{"formula": "amorphous Al₂O₃–largely disordered Zr₃Ni interface, with 7 interfacial O atoms per nm²", "xc": "r2SCAN", "remark": "a learned potential made the glass", "work function of the parted electrode [eV]": 3.624}
{"formula": "Pd3Y on amorphous HfO2", "xc": "r2SCAN", "remark": "a learned potential made the glass", "work function of the parted electrode [eV]": 3.315, "unrelaxed work of separation [J/m²]": 2.667}
{"formula": "crystalline Os on amorphous HfO2", "xc": "r2SCAN", "remark": "a learned potential made the glass", "work function of the parted electrode [eV]": 5.292, "unrelaxed work of separation [J/m²]": 1.372}
{"formula": "amorphous ZrO₂–largely disordered RuY interface, with 7 interfacial O atoms per nm²", "xc": "r2SCAN", "remark": "a learned potential made the glass", "work function of the parted electrode [eV]": 3.227}
{"formula": "crystalline TaN on amorphous ZrO2 with 2 O/nm² between them", "xc": "r2SCAN", "remark": "a learned potential made the glass", "work function of the parted electrode [eV]": 5.875, "unrelaxed work of separation [J/m²]": 2.741}
{"formula": "Al3Ir on amorphous HfSiO4", "xc": "r2SCAN", "remark": "a learned potential made the glass", "work function of the parted electrode [eV]": 4.070, "unrelaxed work of separation [J/m²]": 1.206}
{"formula": "crystalline Zr3NbC4 on amorphous Al2O3", "xc": "r2SCAN", "remark": "a learned potential made the glass", "work function of the parted electrode [eV]": 3.418, "unrelaxed work of separation [J/m²]": 1.345}
{"formula": "largely disordered Lu on amorphous ZrO2 with 7 O/nm² between them", "xc": "r2SCAN", "remark": "a learned potential made the glass", "work function of the parted electrode [eV]": 3.348}
{"formula": "amorphous ZrO₂–Fe₃Sc interface", "xc": "r2SCAN", "remark": "a learned potential made the glass", "work function of the parted electrode [eV]": 3.222, "unrelaxed work of separation [J/m²]": 4.014}
{"formula": "GaZr on amorphous ZrO2", "xc": "r2SCAN", "remark": "a learned potential made the glass", "work function of the parted electrode [eV]": 3.518, "unrelaxed work of separation [J/m²]": 2.668}
{"formula": "amorphous Al₂O₃–crystalline Pd interface, with 4.5 interfacial O atoms per nm²", "xc": "r2SCAN", "remark": "a learned potential made the glass", "work function of the parted electrode [eV]": 5.991, "unrelaxed work of separation [J/m²]": 1.479}
{"formula": "crystalline Mo3HfC4 on amorphous HfO2 with 4.5 O/nm² between them", "xc": "r2SCAN", "remark": "a learned potential made the glass", "work function of the parted electrode [eV]": 5.310}
{"formula": "amorphous Al₂O₃–In₃Zr interface", "xc": "r2SCAN", "remark": "a learned potential made the glass", "work function of the parted electrode [eV]": 3.968, "unrelaxed work of separation [J/m²]": 0.689}
{"formula": "largely disordered Ni3La on amorphous ZrO2 with 7 O/nm² between them", "xc": "r2SCAN", "remark": "a learned potential made the glass", "work function of the parted electrode [eV]": 3.028}
{"formula": "amorphous Al₂O₃–crystalline ZrAlN₂ interface, with 4.5 interfacial O atoms per nm²", "xc": "r2SCAN", "remark": "a learned potential made the glass", "work function of the parted electrode [eV]": 4.930}
{"formula": "amorphous HfO₂–W₃Nb interface", "xc": "r2SCAN", "remark": "a learned potential made the glass", "work function of the parted electrode [eV]": 3.897, "unrelaxed work of separation [J/m²]": 2.970}
{"formula": "amorphous ZrO₂–crystalline Hf₃TiN₄ interface", "xc": "r2SCAN", "remark": "a learned potential made the glass", "work function of the parted electrode [eV]": 2.658, "unrelaxed work of separation [J/m²]": 3.069}
{"formula": "amorphous Al₂O₃–OsTa interface", "xc": "r2SCAN", "remark": "a learned potential made the glass", "work function of the parted electrode [eV]": 4.006, "unrelaxed work of separation [J/m²]": 2.965}
{"formula": "amorphous HfSiO₄–crystalline ZrN interface, with 4.5 interfacial O atoms per nm²", "xc": "r2SCAN", "remark": "a learned potential made the glass", "work function of the parted electrode [eV]": 4.375}
{"formula": "crystalline Hf3WN4 on amorphous HfO2 with 2 O/nm² between them", "xc": "r2SCAN", "remark": "a learned potential made the glass", "work function of the parted electrode [eV]": 4.837, "unrelaxed work of separation [J/m²]": 4.566}
{"formula": "amorphous ZrO₂–crystalline MoN interface, with 7 interfacial O atoms per nm²", "xc": "r2SCAN", "remark": "a learned potential made the glass", "work function of the parted electrode [eV]": 6.329}
{"formula": "amorphous HfO₂–ReTc interface", "xc": "r2SCAN", "remark": "a learned potential made the glass", "work function of the parted electrode [eV]": 4.241, "unrelaxed work of separation [J/m²]": 2.680}
{"formula": "crystalline Ti3TaC4 on amorphous Al2O3 with 7 O/nm² between them", "xc": "r2SCAN", "remark": "a learned potential made the glass", "work function of the parted electrode [eV]": 5.017}
{"formula": "amorphous HfO₂–crystalline Zr₃TaN₄ interface, with 2 interfacial O atoms per nm²", "xc": "r2SCAN", "remark": "a learned potential made the glass", "work function of the parted electrode [eV]": 4.628, "unrelaxed work of separation [J/m²]": 4.274}
{"formula": "amorphous HfO₂–crystalline Ta₃Ni interface, with 7 interfacial O atoms per nm²", "xc": "r2SCAN", "remark": "a learned potential made the glass", "work function of the parted electrode [eV]": 4.600, "unrelaxed work of separation [J/m²]": 3.112}
{"formula": "amorphous ZrO₂–crystalline MoNb interface, with 7 interfacial O atoms per nm²", "xc": "r2SCAN", "remark": "a learned potential made the glass", "work function of the parted electrode [eV]": 5.124, "unrelaxed work of separation [J/m²]": 2.768}
{"formula": "amorphous ZrO₂–largely disordered Tl₃Ni interface", "xc": "r2SCAN", "remark": "a learned potential made the glass", "work function of the parted electrode [eV]": 3.554, "unrelaxed work of separation [J/m²]": 0.398}
{"formula": "amorphous Al₂O₃–crystalline Ni₃Pt interface", "xc": "r2SCAN", "remark": "a learned potential made the glass", "work function of the parted electrode [eV]": 4.925, "unrelaxed work of separation [J/m²]": 1.290}
{"formula": "amorphous HfO₂–crystalline NbTaN₂ interface, with 4.5 interfacial O atoms per nm²", "xc": "r2SCAN", "remark": "a learned potential made the glass", "work function of the parted electrode [eV]": 6.368}
{"formula": "crystalline NbZn on amorphous HfSiO4 with 2 O/nm² between them", "xc": "r2SCAN", "remark": "a learned potential made the glass", "work function of the parted electrode [eV]": 4.572, "unrelaxed work of separation [J/m²]": 2.115}
{"formula": "CoW on amorphous Al2O3", "xc": "r2SCAN", "remark": "a learned potential made the glass", "work function of the parted electrode [eV]": 4.370, "unrelaxed work of separation [J/m²]": 2.350}
{"formula": "amorphous ZrO₂–crystalline TaW interface, with 4.5 interfacial O atoms per nm²", "xc": "r2SCAN", "remark": "a learned potential made the glass", "work function of the parted electrode [eV]": 5.101, "unrelaxed work of separation [J/m²]": 3.037}